[DD-RSH-CAM] c-boron nitride, H-for-N substitution: nearest-neighbour H–B distance, charge state +2 = 1.69 Å, displacement of H from the lattice site in charge state +2 = 0.07 Å, nearest-neighbour H–B distance, charge state +1 = 1.23 Å, displacement of H from the lattice site in charge state +1 = 0.48 Å, nearest-neighbour H–B distance, charge state 0 = 1.11 Å, displacement of H from the lattice site in charge state 0 = 0.68 Å
[HSE] Al7BN8 (Cm), H on N's site, an ordered alloy, on the 2a site with 1 B + 3 Al neighbours at a mean 1.83 Å: nearest-neighbour H–B distance, charge state -2 = 1.20 Å, displacement of H from the lattice site in charge state -2 = 0.77 Å